First-principles data

With RPBE//rev-vdW-DF2, we obtain for the reaction Cu(acac)2* → Cu(CH3C(O)CHC(CH2)O)(acac)* + H* on Al-terminated θ-CuAl2(001) precovered with 2.7 C2H5 per nm² (1.83 nm² cell, acac: acetylacetonate) (remark: the surface itself rearranges; a bond is so stretched that an adsorbate may be little more than its pieces; it may split as it lands) an activation barrier from the adsorbed reactant of 0.75 eV. With rev-vdW-DF2, we obtain for SiF2I2* -> SiF2I* + I* on RhSi(011) with the MnP structure, Si-terminated, in the b < a < c setting (remark: this method missed its lab check) an activation barrier from the adsorbed reactant of 0.12 eV and an energy of the transition state relative to the gas-phase reactant of -0.58 eV. Calculations on the dissociation of adsorbed BCl2 into adsorbed BCl and Cl on Mo(110) with RPBE//rev-vdW-DF2 yield an activation barrier from the adsorbed reactant of 0.06 eV. Calculations on the dissociation of adsorbed BNB into adsorbed BN and B on Ru(0001) with RPBE//rev-vdW-DF2 yield an activation barrier from the adsorbed reactant of 1.61 eV. Calculations on SiFN(CH3)2* → N(CH3)2* + SiF* on Si-terminated TaSi2(10-12) with r2SCAN+rVV10//rev-vdW-DF2 (remark: the same calculation in rev-vdW-DF2 missed its lab check) yield an activation barrier from the adsorbed reactant of 0.43 eV. Calculations on the surface reaction CH2NC(CH3)NCH2* → CH2NC(CH3)NCH* + H* on the Ni-terminated δ-Ni2Si(100) surface (axes b < a < c) with RPBE//rev-vdW-DF2 yield an activation barrier from the adsorbed reactant of 0.99 eV. With optB88-vdW//rev-vdW-DF2, we obtain for the dissociation of adsorbed CH3OH into adsorbed CH3O and H on Ir(211) (remark: the same calculation in rev-vdW-DF2 missed its lab check) an activation barrier from the adsorbed reactant of 0.57 eV and an energy of the transition state relative to the gas-phase reactant of -0.36 eV. With RPBE//rev-vdW-DF2, we obtain for TiCl4* → TiCl3* + Cl* on N/Ti-terminated TiN(100) an activation barrier from the adsorbed reactant of 1.13 eV and an energy of the transition state relative to the gas-phase reactant of -0.95 eV.